DFT results

| formula | symmetry | case | measured | theory | remark | result |
|---|---|---|---|---|---|---|
| triclinic CH₈N₄O₄S | P1̄ | at p = 1.5 GPa | - | optB88-vdW | doubtful | hole eff. mass (directional harmonic avg.) 8.663 m_0 |
| triclinic BaIn | P1̄ | - | - | r2SCAN | - | density of states N(E) averaged over approximately EF ± 0.4 eV 0.677 states/eV per atom |
| chalcopyrite-type zinc germanium phosphide | - | (110) plane strained biaxially by -1% | unstrained ZnGeP2 (I-42d): band gap = 2.2 eV | PBEsol | - | theoretical band-gap energy 1.04 eV |
| 51R-SiC | R3m | +1.2% uniaxial strain along [0001] | unstrained SiC (α, P63mc): electron mass = 0.6 m_e (averaged effective mass) | PBEsol | doubtful | electron effective mass m* 0.49 m_0 |
| orthorhombic Nb₅Cr | Cmmm | (001) plane strained biaxially by +1% | - | r2SCAN | - | density of states N(E) averaged over approximately EF ± 0.2 eV 1.220 states/eV per atom; strain-induced change in total energy 2.491 meV atom⁻¹; average in-plane stress (σxx + σyy)/2 (tensile > 0) 2.436 GPa |
| tetragonal Ni₄Ru₅Cu | P4/mmm | - | - | PBEsol | - | K0 276 GPa |
| orthorhombic C₆H₃I₃ | P2₁2₁2₁ | at p = 6 GPa | - | PET-MAD-S 1.6+D3(BJ) (machine-learned potential) | without LO-TO splitting | ω_max(Γ) 3246 cm^-1 |
| tetragonal Fe₂Rh₈Zn₂SnPb₃ | I4/mmm | uniaxially strained by +0.8% along [001] | - | r2SCAN | - | atomic volume 15.6 A^3/atom |
| trigonal Sn₃Cl₂Br₄ | P3̄m1 | - | - | rVV10 | - | E_f -1.11 eV per atom |
| CaNiN | P4/mmm | -1.6% uniaxial strain along [001] | - | PBEsol+DMFT | - | largest long-lived d-shell local moment in the paramagnetic state 0.143 Bohr magnetons; largest instantaneous d-shell moment m_inst 1.019 Bohr magnetons; quasiparticle mass enhancement 1/Z 1.391 |
| rhombohedral Pb₂Se₃ | R3̄m | - | - | HSE06 | - | density of states N(E) averaged over approximately EF ± 0.2 eV 0.493 states/eV per atom |
| rhombohedral LaRu₁₂B₆ | R3̄m | - | - | SevenNet-0 (machine-learned potential) | - | atomic volume 12.7 A^3/atom |
| hexagonal GaSe (gallium selenide) | P6₃/mmc | - | - | LDA | doubtful: it includes the strain energy of another functional's geometry | structural energy difference relative to the I4/mmm form 92.50 meV atom⁻¹ |
| NaCl-type molybdenum mononitride | - | - | - | PBEsol | - | density of states N(E) averaged over approximately EF ± 0.4 eV 0.817 states/eV per atom |
| GdCuO2 | R-3m | - | - | DD-r2SCANH | - | net spin moment 1.75 μB per atom |
| rhombohedral NbPd₂Au | R3̄m | - | - | LAK | - | density of states N(E) averaged over approximately EF ± 0.2 eV 0.684 states/eV per atom; average vF 5.566 10⁵ m/s |